the reaction Ni(PF3)* → Ni* + PF3* on Ni-terminated δ-Ni2Si(100) (axes b < a < c)
functional: rev-vdW-DF2
TS Ni···P distance (bond cleavage): 3.19 Å
ν‡ (magnitude of the imaginary frequency, fixed slab): 48 cm-1
net QTAIM charge on the adsorbate in the transition state: -0.18 e
ZPVE correction to the forward barrier height: -0.03 eV